DFT results

compound; symmetry; case; theory; result
Hf₂SSe₃; -; sheet; HSE06; "calculated widest gap in the density of states around E_F 1.395 eV; calculated HOMO-LUMO gap 1.395 eV"
Br₆InSnV; P312; Hg incorporated on the In sublattice (Hg_In), substituted fraction x = 1/6; r²SCAN; "calculated widest gap in the density of states around E_F 1.387 eV; calculated HOMO-LUMO gap 0.018 eV"
Cu2HgBr3I; P1; -; GW (G0W0 from r2SCAN); "calculated widest gap in the density of states around E_F 0.986 eV; calculated HOMO-LUMO gap 0.986 eV"
CaINSr; P6₃mc; -; PBEsol; "calculated widest gap in the density of states around E_F 2.131 eV; calculated HOMO-LUMO gap 2.131 eV"
BaLa₂O₄; Cmcm; neutral Ba interstitial (Baᵢ), 28-atom supercell; HSE06; "calculated widest gap in the density of states around E_F 3.215 eV; calculated HOMO-LUMO gap 0.000 eV"
H₂HfTe; R3m; -; TASK; "calculated widest gap in the density of states around E_F 0.880 eV; calculated HOMO-LUMO gap 0.880 eV"
CrGaSe₃; Cc; -; HSE06; "calculated widest gap in the density of states around E_F 1.139 eV; calculated HOMO-LUMO gap 1.139 eV; largest atomic spin magnetic moment 3.151 Bohr magnetons"
Ba₃Cu₂Mg₂Sb₄; P3̄m1; -; HSE06; "calculated widest gap in the density of states around E_F 0.768 eV; calculated HOMO-LUMO gap 0.768 eV"